Task: estimate the r2SCAN result for Lu2PdSi3 (P63/mmc).
Answer: formation energy -0.86 eV per atom

Task: estimate the r2SCAN+rVV10 result for a (11$\bar{2}$1)-oriented trigonal Be$_{2}$HgP$_{2}$ surface (P$\bar{3}$m1) (remark: perhaps lowered by a distortion).
Answer: surface energy 0.49 J/m²

Q: What does HSE06 give for fluorite-type barium dibromide (Fm$\bar{3}$m)?
A: The theoretical band gap is 5.72 eV.

Q: What does r2SCAN give for a (110)-oriented tetragonal Ga$_{4}$SiSe$_{4}$ surface (I$\bar{4}$)?
A: The surface energy is 0.45 J/m².

Q: What does r2SCAN give for Pd16B3 (C2/c)?
A: The density is 10.91 g/cm³, the energy above competing phases is 0 meV/atom, the cohesive energy is 4.65 eV/atom and the states at Fermi level is 0.33 per eV per atom.

Task: estimate the r2SCAN result for rhombohedral Ho$_{3}$Mn$_{2}$Ni$_{7}$ (R$\bar{3}$m).
Answer: density 9.61 g/cm³, energy above competing phases 1 meV/atom and states at Fermi level 0.54 per eV per atom

Q: What does r2SCAN+rVV10 give for rhombohedral Sb$_{2}$Te$_{2}$S (R3m)?
A: The bulk modulus is 32 GPa.

Q: What does Boltzmann equation in r2SCAN give for Li2V3Se4 (P-3m1) (temperature: 300)?
A: The mean width of the phonons, as a share of their frequency, in r2SCAN at 300 K is 1.0 % and the share of the lattice thermal conductivity that is tunnelling between modes at 300 K by the Boltzmann equation in r2SCAN is 1.90 %.